orthorhombic (Pca2_1) Hf₀.₅Zr₀.₅O₂(001) ferroelectric capacitor with W(110) electrodes at zero bias, 8 cation planes thick, ordered alloy, bcc W strained to fit the film, abrupt single-domain model, polarization counted from cubic fluorite, with 1/2 O added for each outermost cation at its top interface, polarized away from the top interface, at the interface that the polarization points toward by r2SCAN+rVV10 (remark: not checked against measurements) -> 2D density of O(film)···W(electrode) close contacts 8.8 per nm², length of the shortest contact between oxygen in the film and tungsten in the electrode 2.02 Å, mean contact distance between the film's oxygen and the electrode's tungsten atoms 2.09 Å, 2D density of Zr(film)···W(electrode) close contacts 15.1 per nm², length of the shortest contact between zirconium in the film and tungsten in the electrode 2.82 Å, mean contact distance between the film's zirconium and the electrode's tungsten atoms 3.26 Å
RuCl₄* dissociation to RuCl₃* + Cl* at the (0001) surface of ruthenium by optB88-vdW//rev-vdW-DF2 (remark: the same calculation in rev-vdW-DF2 missed its lab check; it probably has a faster way to split; further bonds break past the saddle) -> Ea from the adsorbed reactant 0.27 eV, ETS relative to the gas-phase reactant -5.77 eV
Al (Fm-3m), cleavage along a (111) plane decorated with C interstitials, 3.63 C atoms/nm² (1 per 4 primitive surface cells), charge-neutral supercell, cleaved between atomic layers 2.30 Å apart by DFT (r2SCAN) -> unrelaxed separation energy at an opening displacement of 0.25 Å 0.148 J m⁻², unrelaxed separation energy at an opening displacement of 0.45 Å 0.409 J m⁻², unrelaxed separation energy at an opening displacement of 0.55 Å 0.555 J m⁻², unrelaxed separation energy at an opening displacement of 0.65 Å 0.702 J m⁻², unrelaxed separation energy at an opening displacement of 0.9 Å 1.049 J m⁻², unrelaxed separation energy at an opening displacement of 1.4 Å 1.571 J m⁻²
bare TiN(100), ordered monolayer of the phosphonic acid C12H27O3P (R-PO(OH)2 → RPO3H* + ½ H2, R = dodecyl), 3.74 molecules per nm², 1 per cell by rev-vdW-DF2 (remark: this kind of calculation missed its lab check; such tilts were far too large) -> chain tilt angle from the surface normal 53 °
ordered Hf₀.₅Zr₀.₅O₂ (Pc), substitutional Mn impurity at the Hf site, total magnetic moment 3 μB for q = 0 and 4 μB for q = -1 by hybrid DFT (HSE06) (remark: such energies were too low in their lab check) -> vertical photoluminescence energy for electron capture at charge 0 2.23 eV, vertical photoionization energy for electron emission from charge state -1 5.11 eV
amorphous Si₄₀C₄₄H₆₀ (SiC:H, [H] = 42 at.%), one HCl molecule, solute at rest in its lowest-energy site in one amorphous cell, centred 2.29 Å from the nearest atom of the solute-free host, minimum solute–host separation r(H–C) = 1.70 Å by r2SCAN+rVV10 (remark: the glass is a bond-switching model; for the intact gas, which may also react with the glass) -> Bader charge q_mol of the molecule -0.10 e, guest molecule bond length 1.348 Å, largest atomic displacement u_max (glass atoms only) 0.21 Å, strain energy stored in the glass 0.16 eV
decomposition of adsorbed Ti(CH₃CH(CH₂)CH₃)F₃ to adsorbed Ti(CH₃C(CH₂)CH₃)F₃ and an adsorbed hydrogen atom on the aluminum-terminated (110) surface of Al₃Ti by rev-vdW-DF2 (remark: this method puts whole depositions too far uphill) -> energy change of the surface reaction, each species adsorbed on its own 0.47 eV
hydroxylated monoclinic ZrO2(-111), with 4.5 bridging OH per nm², carrying the product of O-H* + MoO2Cl2 → O-MoO2Cl* + HCl, reaction MoO2Cl* + H2 → (MoO2Cl·H2)* (with its H-H bond parted), supercell area 1.33 nm², p_gas = 10 Pa by transition-state theory on HSE06-D3(BJ)//r2SCAN+rVV10 (remark: not checked against measurements; a structure isn't fully relaxed; the precursor's own reaction is doubtful; the product can fall back, so it assumes a further step that takes 1 s; with estimated vibrations) -> log10 of the site-normalized net reaction rate in s⁻¹ at 150 °C, with competing channels neglected -16.7, log10 of the site-normalized net reaction rate in s⁻¹ at 250 °C, with competing channels neglected -13.0, log10 of the site-normalized net reaction rate in s⁻¹ at 350 °C, with competing channels neglected -10.5, log10 of the site-normalized net reaction rate in s⁻¹ at 450 °C, with competing channels neglected -9.0
otherwise H-covered Si(110), reaction SiH4(g) → SiH3* + H* (dissociative adsorption; SiH3 goes to the Ge atom and H to the Si atom) at two bonded surface atoms (bare Si and bare Ge), 1.25 nm² cell by transition-state theory on HSE06-D3(BJ)//r2SCAN+rVV10 (remark: r2SCAN+rVV10 missed its lab check on barriers) -> log10 of the rate coefficient in s⁻¹ for crossing the barrier out of the adsorbed state at 800 °C 9.7, log10 of the rate coefficient in s⁻¹ for crossing the barrier out of the adsorbed state at 1000 °C 10.1
clean (110) surface of tungsten, FC6H4NH2 adsorbed, supercell area of 1.13 nm² by optB88-vdW//r2SCAN+rVV10 (remark: not checked against measurements) -> energy change on adsorption of the intact molecule (negative if bound) -2.78 eV
dissociative ionization of gaseous Si₂H₃ to SiH₂⁺ + SiH + 2e⁻ by electron impact, parent molecule: disilenyl radical by ωB97M-V//ωB97X-D3(BJ) (remark: not checked against measurements) -> thermochemical onset at 0 K 11.38 eV
Mo(110), with half a layer of O in threefold hollows (2×1), surface Mo atom (bonded to 2 O and 10 Mo, and to Cl of the adsorbate; 1.1 Å below the adsorbate-free surface's top heavy atom) beside adsorbed atomic Cl, coverage 0.89 per nm² by r2SCAN+rVV10 -> distance from Mo to its nearest bonded O neighbour 2.05 Å, length of the longest molybdenum–oxygen bond 2.07 Å, smallest bond length d(Mo–Mo) 2.68 Å, longest Mo–Mo bond length 3.16 Å, length of the Mo-Cl bond to the adsorbed species 2.57 Å
(557) Ag surface (Fm-3m), non-reconstructed, misoriented from the (111) plane by r2SCAN+rVV10 on rescaled PBEsol geometries (remark: not checked against measurements) -> surface formation energy 1.25 J m⁻²; vs experiment: Ag (Fm-3m): mean surface energy = 1.14 J/m²
(2×1)-reconstructed Si(100) surface with each dimer atom capped by one F, surface F atom (bonded to Si; 0.5 Å below the adsorbate-free surface's top heavy atom) beside intact adsorbed MoO2Cl2, coverage 0.85 × 10¹⁴ cm⁻² by PBEsol ΔSCF on r2SCAN+rVV10 geometries (remark: its lab check passed, but had no case like this; a bond of the surface opens) -> EB(F 1s) (adsorbate-free surface E_vac = 0, calibrated to one experimental line) 692.03 eV
acac adsorbed on Al-terminated θ-CuAl2(001) precovered with 10.9 O per nm², 1.46 nm² cell, acac: acetylacetonate by rev-vdW-DF2 (remark: the surface itself rearranges; the layer has a lower arrangement that the search missed; may include a further rebuilding of the surface) -> shortest O-Al distance (adsorbate O, surface Al) 1.79 Å, r_max(C–C), adsorbate-internal bonds 1.50 Å, longest carbon-oxygen bond length in the adsorbate 1.30 Å
Cu (Fm-3m), substitutional P on the Cu site at the 1/2⟨110⟩ edge dislocation, b = 1/2⟨110⟩, line direction ⟨112⟩, slip plane (111), defect spacing of 8.7 Å along the line by RPBE on PBEsol geometries (remark: the same calculation in r2SCAN missed its lab check) -> Eb to the dislocation, positive if attractive 0.25 eV
fluorinated anatase TiO2(101), with 5.2 terminal F and 5.2 bridging F per nm², band of the Ti-F stretch of F bonded to Ti (one mode per cell), 1.2 nm² cell by DFT-PBEsol (remark: not checked against measurements; rough, from few k-points) -> IR intensity per cell summed over both in-plane directions 110 km/mol
amorphous InGaZnO4 of low density (5.53 g/cm³), Zn atom (bonded to 5 O; 3.21 Å from the defect) at an O vacancy holding two H (charge 0; as two H on metals; the missing O was bonded to 2 In and 1 Zn; nearest metals In at 2.0 Å, Zn at 2.1 Å, In at 2.1 Å, Zn at 3.6 Å and Zn at 3.6 Å) by LAK on r2SCAN geometries (remark: such values missed their lab check; a learned potential made the glass) -> C_Q(⁶⁷Zn) -16.8 MHz
a shorted capacitor of tetragonal (P4mm) BaTiO3 (001) between Rh-ended RhAl(001) electrodes, 16 cation planes thick, ending in TiO2 below and BaO above, CsCl-type RhAl strained to fit the film, abrupt single-domain model, polarized toward the top interface, reached by spontaneous reversal from the opposite polarity, at the interface that the polarization points toward by r2SCAN+rVV10 (remark: not checked against measurements; the electrode is strained by up to 5.7%) -> distance between the film's outermost cation plane and the first electrode plane 3.02 Å, interface-plane rumpling on the electrode side 0.05 Å, areal Bader charge density of the nearer half of the electrode -1.95 e/nm², Bader atomic charge averaged over the film's outermost O atoms -1.23 e, max. height of film O above the film's terminating cation layer -0.14 Å
gas-phase reaction SnF3Cl → SnF3 + Cl by a collision-limit estimate on PBE0-D3(BJ) (remark: not checked against measurements) -> log10 k∞ (s⁻¹), upper bound, 200 °C -21.0, log10 k∞ (s⁻¹), upper bound, 300 °C -14.4, log10 k∞ (s⁻¹), upper bound, 400 °C -9.8
a-Si₂N₂O, one Ne atom, passing through a ring of 6 Si, 5 N and 1 O at one periodic cell's bottleneck, centred 1.92 Å from the nearest atom of the undisturbed structure, closest contact 2.19 Å between Ne of the gas and O of the glass by r2SCAN+rVV10 (remark: a learned potential made the glass) -> hopping distance for the barrier crossing 6.4 Å, maximum host-atom displacement between the endpoints of the migration step 0.1 Å, single-jump Ea from the less stable side (coarser settings) 0.90 eV, ΔE‡ for that one hop from the deeper to the shallower site (coarser settings) 1.57 eV
single gas-phase pair of neutral V and Ir atoms, lowest-lying state found, measured from the free-atom dissociation limit by scalar-relativistic LDA (remark: not checked against measurements; lacks spin-orbit coupling, which matters here) -> interatomic potential at 1 Å 128.9 eV, interatomic potential at 1.1 Å 74.50 eV, interatomic potential at 1.2 Å 41.27 eV, interatomic potential at 1.3 Å 20.82 eV, interatomic potential at 1.4 Å 8.499 eV, interatomic potential at 1.5 Å 1.240 eV
amorphous In₂O₃, H atom (of a hydroxyl; nearest O at 0.967 and 2.33 Å; its O has In at 2.16 Å (which has 5 O), In at 2.33 Å (5 O), In at 2.34 Å (6 O)) at interstitial H (charge +1; as a hydroxyl; nearest metals In at 2.7 Å, In at 2.7 Å, In at 2.7 Å, In at 2.8 Å and In at 2.9 Å) by DFT (r2SCAN) (remark: such values missed their lab check, which had only other elements; a learned potential made the glass) -> ²H C_Q 0.298 MHz, quadrupolar asymmetry 0.03
SiBr₂Cl₂* on Si-terminated HfSi(210) (cell axes b < c < a) by rev-vdW-DF2 -> shortest Br-Hf distance (adsorbate Br, surface Hf) 2.86 Å, longest chlorine-silicon bond length in the adsorbate 2.05 Å, longest silicon-bromine bond length in the adsorbate 2.29 Å